First-principles data

## strontium cadmium antimonide (Sr2CdSb2) (Cmc21, #36), (100) surface plane, 9.5-Å-thick slab
DFT (r2SCAN) results
electron affinity: 3.02 eV

## Bi2Sb4SeTe8 (Cm, #8), ultrathin sheet, 1 monolayer
HSEsol results
remark: doubtful
ionization potential: 5.36 eV

## ordered Ba0.5Sr0.5Se0.25Te0.75 (Cmmm, #65)
LAK results
computed band gap: 2.20 eV

## Ba2WO3F4 (Cc, #9), oxygen-site bromine (site 3 of 3), on 1 of 12 sublattice sites
WC results
net spin moment of the cell: 1 μB
largest spin moment on one atom: 0.529 μB

## Zr-Ta-Fe compound Zr2TaFe (P4mm, #99), (110) surface plane, 8.8-Å-thick slab
DFT (r2SCAN) results
net magnetic moment: 0.16 μB per atom

## UB2O6 (C2/c, #15), ultrathin sheet, 1 monolayer
HSE12s results
remark: doubtful
mean electron effective mass: 7.06 electron masses

## Sc-Pd-Cu compound Sc3Pd2Cu (P4/mmm, #123), (110) surface plane, 9.2-Å-thick slab
r2SCAN+D3(BJ) results
work function: 3.53 eV

## HC2N3 (Cmc21), (110) surface, 3.9 Å film
DFT-PBEsol results
ionization potential: 6.44 eV

## stannite Ag2ZnSnTe4
DFT (r2SCAN) results
lattice constant a: 6.280 Å
lattice constant c: 13.05 Å

## gallium sulfide (GaS) (R-3m, #166), gallium-site titanium, doped with 25% titanium
PBE0 results
remark: doubtful
net spin moment of the cell: 0.125 μB
largest spin moment on one atom: 0.064 μB

## BiSbSe3 (Cm, #8)
N12 results
hole mass (harmonic mean over directions): 0.659 m_e

## V8Au (I4/mmm), (110) surface, 6.3 Å film
hybrid DFT (HSE06) results
density of states within about 0.2 eV of the Fermi level: 0.832 states/eV per atom

## ordered Si0.5Ge0.5 (C2, #5), neutral germanium vacancy (site 2 of 3), supercell of 30 atoms, under germanium-rich conditions
PET-OMat-S (machine-learned potential) results
formation energy: 2.90 eV

## La-Rh-Cu-In compound La3Rh2CuIn3 (P-62m, #189), (10-10) surface plane, 6.5-Å-thick slab
HSEsol results
computed band gap: 0.00 eV

## ordered YCd0.5Mg0.25Zn0.25AsO (I-42m, #121)
DFT-PBEsol results
remark: doubtful
mean electronic relative permittivity: 10.37
long-wavelength refractive index (mean over directions): 3.220

## palladium nickel nitride (PdNi3N) (Cm, #8), neutral nitrogen vacancy (4-fold site), periodic cell with 30 atoms
DFT (r2SCAN) results
mean outward shift of the defect site's first shell of neighbours: -0.163 Å
largest shift of a host atom: 0.220 Å